Simulation summary

CsTlSnCl6 (space group F-43m) was studied in r2SCAN+rVV10, where its average electron effective mass equals 0.49 m_0.